First-principles data

r2SCAN+rVV10 predicts that bis(2,4-dimethylpentadienyl)ruthenium adsorbed on Cu native-oxide surrogate, Cu2O(100) with 5.6 bridging OH per square nanometer (surface cell area 1.43 nm²) (remark: not checked against measurements) has a molecular adsorption energy (negative if bound) of -1.02 eV. RPBE//r2SCAN+rVV10 gives the reaction O-H* + SiMe3(NMe2) → O-SiMe3* + HNMe2 (first ligand exchange) on α-quartz SiO2(0001) with 9.7 geminal silanols per nm² (1.44 nm² supercell) (remark: r2SCAN+rVV10 missed its lab check on barriers) an activation barrier (from the adsorbed state) of 1.05 eV, a transition-state energy (relative to the separated reactants) of 1.12 eV, a reverse barrier (from the adsorbed products) of 1.34 eV and an overall barrier (largest rise from any state to a later one, desorption included) of 1.12 eV. one-shot HSE06 on r2SCAN+rVV10 orbitals and geometries predicts that a substrate-free GeO2 film (tetragonal rutile, P42/mnm) with (100) orientation and 8 layers of cations (clean surface) (remark: this method missed its lab check; the k-mesh can miss a band edge) has an ionisation energy (from the bulk band edge, mean of both faces) of 9.54 eV. DFT (r2SCAN) gives Pca21-phase Hf0.5Zr0.5O2 with Nb on 12.5% and vacancies on 3.12% of the cation sites, the vacancies compensating the dopant charge (fully relaxed at zero stress, one Zr14Hf13Nb4O64 special quasirandom structure, uniform switching path that exchanges the polar and spacer layers) (remark: not checked against measurements) a switching barrier of 49.0 meV per formula unit, an energy of the reversed state relative to the start, with the dopants left in place of 11.8 meV per formula unit and a spontaneous polarization (half the charge switched along c) of 53.1 μC/cm². hybrid DFT (HSE06) gives interstitial O in amorphous In-Ga-Zn oxide (In:Ga:Zn = 2:1:3) (mean over sites) (remark: a learned potential made the glass; not checked against measurements, and a related check on crystals missed; the RPA puts such levels lower in energy) a transition level below conduction band (0/-2) of 0.75 eV. r2SCAN-D4/SMD//B3LYP-D4 predicts that Ge–Si bond oxidation in GeH(GeH3)(SiH3)-SiH3 (SiGe cluster model) by aqueous H2O2 (3 additional H2O treated explicitly, etchant at 1 mol dm⁻³, oxidation in one elementary step as an alternative to the lowest route found) (remark: this method missed its lab check; ωB97M-V's barriers for Ge and SiGe are far above those from measured etch rates) has a Gibbs energy barrier at 25 °C (largest rise from the reactants or any minimum reached first) of 84.1 kJ/mol. rev-vdW-DF2 predicts that SiCH3 adsorbed on Si-terminated IrSi(011) (axes b < a < c) (remark: this method missed its lab check) has a formation energy (against CH4(g), SiH4(g) and H2(g)) of -0.89 eV. PBEsol on r2SCAN+rVV10 geometries gives perovskite SrTiO3 with 1 Ti replaced by Zr in a supercell of 4 formula units ((111) film clamped to the lattice of SrRuO3, space group P1, pseudocubic axes a ≤ b ≤ c) (remark: this method missed its lab check; for one orientation of the dopants) an optical permittivity along a of 5.73, an optical permittivity along b of 5.73 and an optical permittivity along c of 5.59. DFT (PBEsol) gives an ordered alloy with Cd on 1 of 8 Al sites in AlN in P63mc (wurtzite structure, neutral Al7CdN8 cell of symmetry P3m1) a mean lattice constant a (of the host's cell) of 3.162 Å and a mean lattice constant c (of the host's cell) of 5.106 Å. HISS predicts that the B_Si–H_i pair in beta-Si3N4 (spin magnetic moments of 1 and 0 μB in charge states -1 and -2, respectively, metastable in charge state -1) (remark: it has rearranged away from the named sites; one charge is never the lowest (negative U); the pair isn't bound at some charges) has a mass-weighted displacement ΔQ between the charge states (-1/-2) of 1.00 amu^½ Å and a largest displacement of an atom between the charge states (-1/-2) of 0.11 Å. r2SCAN+rVV10 on rescaled r2SCAN geometries predicts that V_Si⁰ in WSi2 in I4/mmm (reference state for the removed atom: pure Si) (remark: not checked against measurements; vacancy energies converge slowly with the cell's size in this crystal) has a formation energy of 2.06 eV. r2SCAN+rVV10 predicts that the etch step (*Ge)(*Si)GeCl2 + HCl(g) → (*Si)GeCl3 + *GeH (HCl breaking the Ge-Ge back bond; once the site has reacted with 1 Cl2) on (2×1)-reconstructed Si0.5Ge0.5(100) surface with each dimer atom terminated by one chlorine atom (at the Ge that starts bonded to Cl at 2.18, Cl at 2.27, Si at 2.44 and Ge at 2.52 Å, whose 2.52 Å bond breaks, 1.22 nm² cell) (remark: includes the strain of a crowded layer; one random arrangement of the alloy) has a zero-point correction to the activation barrier (from the adsorbed state) of -0.02 eV, a zero-point correction to the transition-state energy (relative to the separated reactants) of 0.00 eV, a zero-point correction to the adsorption energy before reaction of 0.03 eV and a zero-point correction to the reaction energy (from the separated reactants to the product) of 0.06 eV. PBE0-D3(BJ)/SMD//B3LYP-D4 gives Si-O bond breaking by OH⁻(aq) in SiO2 modeled as a Si(OH)3-OSiH3 cluster (with 3 extra explicit water molecules and 1 M etchant, via an associative route) (remark: this method missed its lab check) a Gibbs energy barrier at 25 °C (largest rise from the reactants or any minimum reached first) of 64.0 kJ/mol and a log10 of the Eyring rate per bond in s⁻¹ (25 °C, 1 mol/L of etchant) of 1.6. ωB97M-V/SMD//B3LYP-D4 predicts that the first transition state in the aqueous cleavage of the Al-N bond of Al(OH)2(H2O)-NHAl(OH)2(H2O) (a cluster model of AlN) by H2O2 (keeping its O-O bond) (3 further explicit waters, etchant at 1 mol/L, a path on which the metal first binds the new group; at this point: Al-O forms) has a Al-N Wiberg bond order (bond to the leaving group) of 0.48, an intrinsic atomic orbital charge on the central Al of 1.54 e, an intrinsic atomic orbital charge on the leaving N of -1.06 e and a Al-O Wiberg bond order (forming bond) of 0.09. HISS gives an O vacancy in amorphous In-Ga-Zn oxide (In:Ga:Zn = 1:2:1) (171-atom sample no. 7) (remark: a learned potential made the glass; not checked against measurements) a long-range migration barrier from the deepest site (charge +2) of 2.10 eV. harmonic transition-state theory on rev-vdW-DF2 predicts that SiCl2F2* → SiCl2F* + F* on the Si-terminated C54-TiSi2(111) surface (remark: this method missed its lab check on barriers; DFT didn't follow the whole path) has a log10 of the forward rate constant in s⁻¹ (200 °C) of 4.9, a log10 of the forward rate constant in s⁻¹ (300 °C) of 6.1, a log10 of the forward rate constant in s⁻¹ (400 °C) of 7.0, a log10 of the backward rate constant in s⁻¹ (300 °C, per site at unit coverages) of 3.4 and a log10 of the reaction probability per collision from the gas (300 °C) of -7.6. r2SCAN+rVV10 predicts that the reaction Mo(PhEt)2 → Mo(PhEt)* + PhEt (Mo(PhEt)2 = bis(ethylbenzene)molybdenum) on a-Al2O3 with a surface OH coverage of 7.2 per nm² (surface cell area 2.22 nm²) (remark: not checked against measurements; one patch of a glass that a learned potential made; other bonds change too; the slab has a lower form) has a reaction energy (from the separated reactants to the adsorbed products) of 0.69 eV, a reaction energy (from the separated reactants to the separated products) of 1.36 eV and a desorption energy of the gaseous product of 0.67 eV. harmonic transition-state theory on rev-vdW-DF2 gives the reaction TaF5* + SiH3* → TaF4* + SiH3F* on Si-terminated TaSi2(10-12) (remark: this method missed its lab check on barriers; the saddle is only one stage's, and another may be higher; DFT didn't follow the whole path) a log10 of the forward rate constant in s⁻¹ (200 °C, per site at unit coverages) of 5.1, a log10 of the forward rate constant in s⁻¹ (300 °C, per site at unit coverages) of 6.2, a log10 of the forward rate constant in s⁻¹ (400 °C, per site at unit coverages) of 7.0 and a log10 of the backward rate constant in s⁻¹ (300 °C, per site at unit coverages) of 3.9. r2SCAN+rVV10 gives NO adsorbed on the bare (110) facet of Mo (adsorbed as the whole molecule, 0.89 per square nanometre) a shortest bond from adsorbate O to surface Mo of 2.05 Å, a shortest bond from adsorbate N to surface Mo of 1.98 Å and a largest change in N-O bond length on adsorption of 0.308 Å. RPBE on rescaled r2SCAN geometries gives an isolated 0.68 nm thick (110) slab of Ir in Fm-3m (5-atomic-layer-thick film) (remark: this method missed its lab check on elements' work functions) a work function of 4.58 eV. transition-state theory on optB88-vdW//r2SCAN+rVV10 predicts that the reaction Ru(dmbd)(CO)3 → Ru(dmbd)(CO)2* + CO* (Ru(dmbd)(CO)3 = tricarbonyl(2,3-dimethylbutadiene)ruthenium) at a full inhibitor layer of ethanol (bound by EtOH → C2H5O* + ½ H2; 5.7 per nm²), less one molecule per cell, on bare Ru(0001) (1.57 nm² cell, gas at 10 Pa) (remark: not checked against measurements; from a constrained structure, not a true saddle; the inhibitors move aside, over an unknown barrier; the rate leaves out the wait in a deeper state, so may be far too fast; the top may be a constrained point on the way into the layer; with estimated vibrations) has a log10 of the rate constant of the reaction from the adsorbed state in s⁻¹ (250 °C) of -4.7. DFT (r2SCAN) predicts that AlRu in Pm-3m (strained along the (111) plane normal, no lateral cell relaxation) (remark: run without spin, though a magnetic state lies lower at the highest stress; past the first instability in r2SCAN) has a volume change (at 18% tensile strain) of 18.0 %, a volume change (at 21% tensile strain) of 21.0 %, a volume change (at 24% tensile strain) of 24.0 %, a volume change (at 27% tensile strain) of 27.0 %, a volume change (at 30% tensile strain) of 30.0 % and a volume change (at 33% tensile strain) of 33.0 %. PBE0-D3(BJ)//ωB97X-D3(BJ) gives the gas-phase dissociative ionization e⁻ + TeMe(SH) → TeMe⁺ + SH + 2 e⁻ (remark: not checked against measurements) a thermochemical threshold energy at 0 K of 10.57 eV. DFT (PBEsol) gives HgBa in Pm-3m (crystal structure from r2SCAN) a ballistic conductance per area (across the (001) plane) of 0.475 ×10¹⁵ S/m², a ballistic conductance per area (across the (110) plane) of 0.509 ×10¹⁵ S/m² and a ballistic conductance per area (across the (111) plane) of 0.533 ×10¹⁵ S/m².